| crystal | functional | remark | result |
|---|---|---|---|
| CoAl(110) on BaO-ended BaZrO3(001) (cubic perovskite structure) | r2SCAN+rVV10 | this method failed a lab check: a work of adhesion's change between two substrates | work of separation W_sep 0.770 J m⁻²; adhesion energy W_ad (capped at twice the metal's surface energy) 0.770 J m⁻²; Young contact angle θ_Y 135 deg |
| orthorhombic KO(111)/cubic GaAs(111)B heterointerface, fit 2 | r2SCAN+rVV10 with HSE06 band edges | - | barrier height for holes going from KO to GaAs -0.781 eV; barrier height for electrons going from GaAs to KO 2.15 eV |
| tetragonal Sr2Nb5O9(001)/tetragonal HgI2(001) stack | r2SCAN+rVV10 | - | shortest interfacial contact distance 3.21 Å; interfacial dipole shift -2.23 eV |
| fluorite-type PtIn2(110)/monoclinic Pt3Si(10-1) stack | r2SCAN+rVV10 | - | work of separation W_sep 2.48 J m⁻²; shortest interfacial contact distance 2.30 Å; contact potential difference Φ(PtIn2) − Φ(Pt3Si) -0.751 eV |
| cubic InP(110)/orthorhombic SrN6(011) heterointerface | r2SCAN+rVV10 with HSE06 band edges | - | barrier height for holes going from InP to SrN6 1.86 eV; barrier height for electrons going from SrN6 to InP -1.68 eV |
| cubic Li2Te(110)/cubic BaS(100) heterointerface, fit 2 | r2SCAN+rVV10 with HSE06 band edges | - | barrier height for holes going from Li2Te to BaS 0.372 eV; barrier height for electrons going from BaS to Li2Te 0.226 eV |
| orthorhombic FeSe2(010)/cubic Sc2O3(110) stack | r2SCAN+rVV10 | - | work of separation W_sep 1.08 J m⁻²; shortest interfacial contact distance 2.11 Å; interfacial dipole shift 1.66 eV |
| cubic ZrN(100)/wurtz-stannite AgCd2GaS4(100) stack | r2SCAN+rVV10 | this method failed a lab check: work of separation | work of separation W_sep 1.31 J m⁻² |